Computed values

amorphous InZnO_x (In/Zn = 1/2), Zn atom (bonded to 4 O; 3.90 Å from the defect) at an O vacancy (charge +2; the missing O was bonded to 1 In and 3 Zn; nearest metals Zn at 2.0 Å, Zn at 2.2 Å, In at 2.4 Å, Zn at 2.7 Å and Zn at 3.3 Å) | HSE06 on r2SCAN geometries (remark: such values missed their lab check; a learned potential made the glass; includes a lasting rearrangement of the glass) | ⁶⁷Zn C_Q: -29.0 MHz
a-InGaZnO (In:Ga:Zn = 1:1:4), Zn atom (bonded to 4 O at 1.96 to 2.03 Å), defect-free quenched configuration #3 | LAK on r2SCAN geometries (remark: such values missed their lab check; a learned potential made the glass) | ⁶⁷Zn C_Q: 18.2 MHz
a-InGaZnO (In:Ga:Zn = 1:3:2), Zn atom (bonded to 4 O; 3.38 Å from the defect) at an O vacancy holding one H (charge +1; as H on metal; the missing O was bonded to 1 In, 1 Ga and 1 Zn; nearest metals Zn at 1.7 Å, Ga at 2.0 Å, In at 2.6 Å, Ga at 3.1 Å and Ga at 3.2 Å) | LAK on r2SCAN geometries (remark: such values missed their lab check; a learned potential made the glass) | ⁶⁷Zn C_Q: 12.5 MHz
amorphous In-Ga-Zn oxide (In:Ga:Zn = 1:4:1), Zn atom (bonded to 5 O at 1.92 to 2.25 Å), defect-free, quenched sample 2 | HSE06 on r2SCAN geometries (remark: such values missed their lab check; a learned potential made the glass; the sign means little, as η is near 1) | ⁶⁷Zn C_Q: 12.4 MHz
a-InGaZnO₄ cooled at a rate of 270 × 10¹² K/s, Zn atom (bonded to 4 O; 2.93 Å from the defect) at an O vacancy holding one H (charge +1; as H on metal; the missing O was bonded to 1 In and 3 Zn; nearest metals Zn at 1.9 Å, Zn at 2.3 Å, In at 2.6 Å, Zn at 2.9 Å and Ga at 3.2 Å) | LAK on r2SCAN geometries (remark: such values missed their lab check; a learned potential made the glass; includes a lasting rearrangement of the glass; the sign means little, as η is near 1) | ⁶⁷Zn C_Q: 24.4 MHz
amorphous In-Ga-Zn oxide (In:Ga:Zn = 5:1:6), Zn atom (bonded to 5 O; 3.90 Å from the defect) at an O vacancy holding two H (charge +2; as one H on metal and a hydroxyl; the missing O was bonded to 1 In and 3 Zn; nearest metals Zn at 1.8 Å, In at 2.0 Å, Zn at 2.4 Å, Zn at 2.4 Å and In at 3.6 Å) | LAK on r2SCAN geometries (remark: such values missed their lab check; a learned potential made the glass; includes a lasting rearrangement of the glass) | ⁶⁷Zn C_Q: -7.8 MHz
amorphous In-Ga-Zn oxide (In:Ga:Zn = 5:1:3), Zn atom (bonded to 3 O; to 4 O without the defect; 2.26 Å from the defect) at an O vacancy holding one H (charge +1; as H on metal; the missing O was bonded to 1 Ga and 2 Zn; nearest metals Ga at 1.9 Å, Zn at 2.0 Å, Zn at 2.3 Å, In at 3.0 Å and Ga at 3.4 Å) | LAK on r2SCAN geometries (remark: such values missed their lab check; a learned potential made the glass; the sign means little, as η is near 1) | ⁶⁷Zn C_Q: -43.5 MHz
amorphous InZnO_x (In/Zn = 1/5), Zn atom (bonded to 4 O; 3.94 Å from the defect) at interstitial H (charge -1; as H on metal; nearest metals Zn at 1.6 Å, Zn at 1.7 Å, Zn at 2.7 Å, Zn at 2.8 Å and In at 2.8 Å) | r2SCAN (remark: such values missed their lab check; a learned potential made the glass; usually not the lowest form at this charge) | ⁶⁷Zn C_Q: 25.1 MHz | asymmetry parameter η of the electric field gradient tensor: 0.84
a-InGaZnO (In:Ga:Zn = 1:2:1), Zn atom (bonded to 4 O; 3.59 Å from the defect) at an O vacancy (charge 0; the missing O was bonded to 3 Ga; nearest metals Ga at 1.6 Å, Ga at 1.6 Å, Ga at 2.4 Å, Ga at 3.2 Å and Zn at 3.4 Å) | r2SCAN (remark: such values missed their lab check; a learned potential made the glass) | ⁶⁷Zn C_Q: 11.9 MHz | asymmetry parameter η of the electric field gradient tensor: 0.59
amorphous In-Ga-Zn oxide (In:Ga:Zn = 1:3:6), Zn atom (bonded to 4 O at 1.93 to 1.99 Å), defect-free, quenched sample 2 | HSE06 on r2SCAN geometries (remark: such values missed their lab check; a learned potential made the glass) | ⁶⁷Zn C_Q: 17.4 MHz
amorphous In-Zn oxide (In:Zn = 1:1), Zn atom (bonded to 4 O; 3.11 Å from the defect) at interstitial H (charge -1; as H on metal; nearest metals Zn at 1.6 Å, In at 2.1 Å, In at 2.3 Å, Zn at 2.6 Å and Zn at 3.1 Å) | LAK on r2SCAN geometries (remark: such values missed their lab check; a learned potential made the glass; usually not the lowest form at this charge; includes a lasting rearrangement of the glass) | ⁶⁷Zn C_Q: -25.0 MHz
amorphous In-Ga-Zn oxide (In:Ga:Zn = 3:1:2), Zn atom (bonded to 4 O; 3.95 Å from the defect) at interstitial H (charge -1; as a hydroxyl; nearest metals Zn at 2.5 Å, Ga at 2.9 Å, In at 2.9 Å, Ga at 2.9 Å and In at 3.0 Å) | LAK on r2SCAN geometries (remark: such values missed their lab check; a learned potential made the glass; it may ionize in a larger cell; metals trap two of the electrons, and in HSE06 such forms are almost never as stable as charge +1; the sign means little, as η is near 1) | ⁶⁷Zn C_Q: 13.9 MHz
a-InGaZnO (In:Ga:Zn = 1:1:2), Zn atom (bonded to 4 O at 1.95 to 2.08 Å), defect-free quenched configuration #5 | r2SCAN with semicore states (remark: such values missed their lab check; a learned potential made the glass) | ⁶⁷Zn C_Q: -20.5 MHz
amorphous GaZnO_x (Ga/Zn = 5/1), Zn atom (neighbours O at 2.02, 2.14, 2.19 and 2.29 Å; H at 1.64 Å; nearest metal Ga at 2.91 Å; 1.64 Å from the defect) at an O vacancy holding one H (charge -1; as H on metal; the missing O was bonded to 2 Ga and 1 Zn; nearest metals Ga at 1.2 Å, Ga at 1.8 Å, Zn at 2.5 Å, Ga at 3.3 Å and Ga at 3.3 Å) | HSE06 on r2SCAN geometries (remark: such values missed their lab check; a learned potential made the glass; metals trap two of the electrons, and in HSE06 such forms are almost never as stable as charge +1) | ⁶⁷Zn C_Q: 29.2 MHz | asymmetry parameter η of the electric field gradient tensor: 0.10
amorphous GaZnO_x (Ga/Zn = 1/2), Zn atom (bonded to 5 O; to 4 O without the defect; 2.45 Å from the defect) at interstitial H (charge -1; as a hydroxyl; nearest metals Zn at 2.3 Å, Zn at 2.4 Å, Ga at 2.6 Å, Ga at 2.6 Å and Ga at 2.9 Å) | r2SCAN (remark: such values missed their lab check; a learned potential made the glass; metals trap two of the electrons, and in HSE06 such forms are almost never as stable as charge +1) | ⁶⁷Zn C_Q: 14.5 MHz | asymmetry parameter η of the electric field gradient tensor: 0.18
amorphous In-Zn oxide (In:Zn = 1:3), Zn atom (bonded to 4 O; 3.58 Å from the defect) (the higher in coupling of 2 such) at interstitial H (charge -1; as H on metal; nearest metals Zn at 1.7 Å, Zn at 1.7 Å, Zn at 2.6 Å, Zn at 2.6 Å and Zn at 2.7 Å) | r2SCAN (remark: such values missed their lab check; a learned potential made the glass; usually not the lowest form at this charge) | ⁶⁷Zn C_Q: -14.4 MHz | asymmetry parameter η of the electric field gradient tensor: 0.56
amorphous GaZnO_x (Ga/Zn = 1/1), Zn atom (bonded to 4 O and 1 H; to 4 O without the defect; 1.63 Å from the defect) at an O vacancy holding one H (charge +1; as H on metal; the missing O was bonded to 1 Ga and 3 Zn; nearest metals Zn at 1.7 Å, Zn at 1.8 Å, Zn at 2.6 Å, Ga at 3.2 Å and Ga at 3.2 Å) | r2SCAN (remark: such values missed their lab check; a learned potential made the glass; includes a lasting rearrangement of the glass) | ⁶⁷Zn C_Q: 10.6 MHz | asymmetry parameter η of the electric field gradient tensor: 0.80
a-InGaZnO (In:Ga:Zn = 2:1:3), Zn atom (bonded to 4 O; 3.46 Å from the defect) at an O vacancy (charge +2; the missing O was bonded to 2 In and 1 Zn; nearest metals Zn at 2.1 Å, In at 2.2 Å, In at 2.3 Å, In at 3.3 Å and Zn at 3.5 Å) | HSE06 on r2SCAN geometries (remark: such values missed their lab check; a learned potential made the glass) | ⁶⁷Zn C_Q: -14.7 MHz
a-InGaZnO (In:Ga:Zn = 2:1:1), Zn atom (bonded to 4 O at 1.86 to 2.11 Å), defect-free quenched configuration #3 | r2SCAN with semicore states (remark: such values missed their lab check; a learned potential made the glass; the sign means little, as η is near 1) | ⁶⁷Zn C_Q: -25.9 MHz
amorphous In-Ga-Zn oxide (In:Ga:Zn = 10:1:1), Zn atom (bonded to 5 O; 2.66 Å from the defect) at an O vacancy holding two H (charge +2; as one H on metal and a hydroxyl; the missing O was bonded to 3 In and 1 Zn; nearest metals In at 1.9 Å, In at 2.3 Å, Zn at 2.6 Å, In at 2.8 Å and In at 3.4 Å) | r2SCAN (remark: such values missed their lab check; a learned potential made the glass) | ⁶⁷Zn C_Q: -18.0 MHz | asymmetry parameter η of the electric field gradient tensor: 0.11
amorphous Ga-Zn oxide (Ga:Zn = 1:5), Zn atom (bonded to 4 O; 3.52 Å from the defect) at interstitial H (charge +1; as a hydroxyl; nearest metals Ga at 2.3 Å, Zn at 2.6 Å, Ga at 2.7 Å, Zn at 2.9 Å and Zn at 3.1 Å) | LAK on r2SCAN geometries (remark: such values missed their lab check; a learned potential made the glass) | ⁶⁷Zn C_Q: 27.3 MHz
a-InGaZnO (In:Ga:Zn = 4:2:3), Zn atom (bonded to 4 O; 3.76 Å from the defect) at interstitial H (charge +1; as a hydroxyl; nearest metals Ga at 2.4 Å, In at 2.7 Å, Ga at 2.8 Å, In at 2.8 Å and In at 2.8 Å) | LAK on r2SCAN geometries (remark: such values missed their lab check; a learned potential made the glass) | ⁶⁷Zn C_Q: -22.5 MHz
a-InGaZnO (In:Ga:Zn = 2:2:1), Zn atom (bonded to 4 O at 1.92 to 1.98 Å), defect-free quenched configuration #1 | r2SCAN (remark: such values missed their lab check; a learned potential made the glass) | ⁶⁷Zn C_Q: 13.5 MHz | asymmetry parameter η of the electric field gradient tensor: 0.58